DFT results

hexagonal GaSiY (space group P6<sub>3</sub>/mmc)
functional: r²SCAN
resistivity times mean free path along worst axis: 46.2 ×10⁻¹⁶ Ω m²

monoclinic BeCl<sub>4</sub>GaK (space group P2<sub>1</sub>/m)
functional: r²SCAN+rVV10
band centre from the valence band top (filled shells, Cl 3p): -2.04 eV

triclinic C<sub>11</sub>H<sub>13</sub>ClN<sub>2</sub>O<sub>5</sub>S (space group P-1)
functional: r²SCAN+rVV10 shifted to the HSE06 gap
onset of direct absorption at 1 per μm: 3.31 eV
calculated onset above band gap: 0.03 eV
onset of direct absorption at 10 per μm: 4.26 eV
direct absorption at 589 nm: 0.00 per μm
efficiency of an ideal solar cell 0.5 μm thick by direct absorption: 2.1 %

Ca2RhCu2 (space group Immm)
functional: r²SCAN
shear modulus: 27.8 GPa
Young's modulus: 73.7 GPa
Poisson ratio: 0.32
density: 5.29 g/cm³
hydrostatic bulk modulus: 67.8 GPa
universal anisotropy index: 1.6

orthorhombic AlCuGa<sub>2</sub>Ir<sub>2</sub>Ti<sub>3</sub> (space group Amm2)
functional: r²SCAN
volume: 14.8 Å³ per atom

tetragonal CaCo<sub>2</sub>Si<sub>2</sub> (space group I4/mmm)
functional: r²SCAN
shear modulus: 90.4 GPa
Young's modulus: 217 GPa
Poisson ratio: 0.20
density: 4.81 g/cm³
hydrostatic bulk modulus: 117 GPa
universal anisotropy index: 0.25

cubic AsBaSr (space group F-43m)
functional: r²SCAN+rVV10
mean Bader basin volume (Ba): 32.9 Å³
mean Bader basin volume (Sr): 24.9 Å³
mean Bader basin volume (As): 52.6 Å³

SrAcAsSe (space group R3m)
functional: HSE06
calculated band gap: 1.50 eV

Ca2AlSn (space group P21/m)
functional: r²SCAN
shear modulus: 28.2 GPa
Young's modulus: 68.7 GPa
Poisson ratio: 0.22
density: 3.19 g/cm³
hydrostatic bulk modulus: 40.3 GPa
universal anisotropy index: 0.39

tetragonal Fe<sub>2</sub>Ga<sub>2</sub>IrRuTi<sub>2</sub> (space group P-4m2)
functional: r²SCAN
magnetisation: 0.059 T
spin polarisation at Fermi level: 0.0 %

triclinic F<sub>6</sub>NaNpRb<sub>2</sub> (space group P-1)
functional: r²SCAN
electron density of states mass: 0.33 m_e
effective density of conduction states at 300 K: 4.7e+18 per cm³
distance to the next conduction band of its spin: 0.24 eV
distance to the conduction bottom of the other spin: 0.14 eV
hole density of states mass: 30 m_e
effective density of valence states at 300 K: 4.2e+21 per cm³

triclinic GdLiO<sub>8</sub>W<sub>2</sub> (space group P-1)
functional: r²SCAN
mean Bader basin volume (Li): 3.5 Å³
mean Bader basin volume (Gd): 14.2 Å³
mean Bader basin volume (W): 9.1 Å³
mean Bader basin volume (O): 14.4 Å³

rhombohedral HOY (space group R-3m)
functional: r²SCAN
electron density of states mass: 2.7 m_e
effective density of conduction states at 300 K: 1.1e+20 per cm³
distance to the next conduction band: 0.51 eV
hole mass: 1.3 m_e
hole density of states mass: 4.5 m_e
effective density of valence states at 300 K: 2.4e+20 per cm³

rhombohedral Au<sub>3</sub>Bi<sub>2</sub>Cs<sub>2</sub>K (space group R-3m)
functional: r²SCAN + spin-orbit coupling
valence spin splitting: 0.00 meV
valence spin splitting coefficient α: 0.00 eV Å
conduction spin splitting: 0.00 meV
conduction spin splitting coefficient α: 0.00 eV Å

trigonal BiCaI<sub>6</sub>Tl (space group P312)
functional: r²SCAN+rVV10
formation energy: -0.98 eV per atom

hexagonal ordered Hf<sub>0.25</sub>Zr<sub>0.75</sub> (space group P6<sub>3</sub>/mmc)
functional: r²SCAN
colour CIELAB (L*): 83
colour CIELAB (a*): -2
colour CIELAB (b*): 2
colour CIELAB (C*): 3